Computed values

Q: What does DFT-HSE06 give for zinc tantalate in #5 (+2.4% biaxial strain in the (001) plane, other dimensions held)?
A: The computed direct gap Eg,dir is 5.536 eV.
In the lab, unstrained ZnTa2O6 (Pbcn) shows a band gap of 4.36 eV.

Q: What does OFR2 give for Mo₅Cr in #12 (+0.5% uniaxial strain along [010])?
A: The electronic density of states near the Fermi level (within about 0.2 eV) is 0.626 states/eV per atom.

Task: estimate the GW (G₀W₀@HSE06) result for Ba4Zn2PNAs2 in Pm (-1.5% biaxial strain in the (001) plane, other dimensions held) (remark: doubtful: the step to a band edge, which was taken from another method's bands, may not hold here).
Answer: computed bandgap 1.19 eV

Q: What does mTASK give for C₈H₁₈N₂O₄ in #12 (at 1 GPa) (remark: doubtful)?
A: The average electron effective mass is 2.80 m_e.

Q: What does DFT-r2SCAN give for LiSc2Ni in P4/mmm?
A: The atomic volume is 18.9 Å^3/atom.

Q: What does DFT-PBEsol give for Pu₂InGe in #123 (remark: not the ground state)?
A: The total magnetic moment per atom is 0.00 μ_B/atom.

Task: estimate the DFT-r2SCAN result for ScTaFeGe₂ in #12.
Answer: elastic-constant Debye temperature TD 412.4 K

Q: What does HSE06+BSE give for rhombohedral perovskite LAO (+1.5% shear strain between [0001] and [11-20])?
A: The power reflection coefficient at 589 nm is 13.42 % and the index of refraction at 589 nm is 2.156.
In experiments on unstrained LaAlO3 (R-3c), the refractive index is 2 (single crystal, at 611 nm).

Q: What does PET-OMat-S (machine-learned potential) give for Ag₅Tl₃ in #12 (remark: doubtful: it relaxed to a cell whose proportions differ from the given one's by over 8%)?
A: The formation enthalpy is 0.11 eV per atom.

Q: What does DFT-HSE06 give for ordered In₀.₂Ga₀.₈As₀.₆Sb₀.₄ in #44?
A: The computed direct gap Eg,dir is 0.477 eV.

Task: estimate the PET-OMat-S (machine-learned potential) result for Mn₃Co₃Ni₂ in #71 (+3% biaxial strain in the (100) plane).
Answer: E_strained − E_unstrained 9.385 meV atom⁻¹ and average in-plane stress (tensile positive) 4.548 GPa

Q: What does DFT-HSE06 give for RhC6N6H3 in P-31m?
A: The average electron effective mass is 2.14 m_e.

Task: estimate the DFT-HSE06 result for Sc3Te2Se2 in C2/m.
Answer: atomic volume 25.2 Å^3/atom

Task: estimate the DFT-PBEsol result for TaTiN in #129.
Answer: formation enthalpy -0.92 eV per atom

Task: estimate the DFT-PBEsol result for MnAl₂Ge in #63 (spins alternating (001) planes) (remark: doubtful: the average over energy may be far from the value at the Fermi level itself, and can even change the other way).
Answer: electronic density of states near the Fermi level (within about 0.4 eV) 0.419 states/eV per atom

Task: estimate the mBEEF result for iron(III) bromide in #148.
Answer: computed bandgap 1.10 eV